DFT results

* amorphous In-Ga oxide (In:Ga = 1:5), O atom (bonded to 1 In and 2 Ga; 2.87 Å from the defect) at an O vacancy (charge +2; the missing O was bonded to 1 In and 2 Ga; nearest metals Ga at 2.1 Å, In at 2.3 Å, Ga at 3.1 Å, Ga at 3.5 Å and In at 3.6 Å): r²SCAN (remark: not checked against measurements; a learned potential made the glass; without the cell's charged background, about 0.2 eV higher per unit of positive charge; with the core hole its sign may differ) initial-state O 1s core-level binding energy shift relative to the O average in the defect-free film 0.03 eV, initial-state chemical shift of the O 1s XPS binding energy from the same atom's defect-free value 0.37 eV
* the gas-phase protolysis GeH4 + HBr → GeH3Br + H2: ωB97M-V//ωB97X-D3(BJ) Eckart tunneling coefficient of the highest-lying transition state at 100 °C 1.8, Eckart tunneling coefficient of the highest-lying transition state at 200 °C 1.4, Eckart tunneling coefficient of the highest-lying transition state at 300 °C 1.3, Eckart tunneling coefficient of the highest-lying transition state at 400 °C 1.2
* CCCH2CHCHCHCHCH ring adsorbed on Rh(100): r2SCAN+rVV10//rev-vdW-DF2 (remark: the same calculation in rev-vdW-DF2 missed its lab check) formation energy (reference species: CH4(g), H2(g)) 7.63 eV
* diamond (carbon), substitutional In impurity (InC), charge +1, spin 1, about C3v symmetry, nucleus: In with 12 C at 1.88 to 2.59 Å, part of the defect, 1.93 Å from the atom with the most spin: HSE06 (remark: the isotropic part lacks core polarization) ¹¹⁵In isotropic hyperfine constant -408 MHz, anisotropic ¹¹⁵In hyperfine interaction constant b (A∥ = a + 2b) -78.9 MHz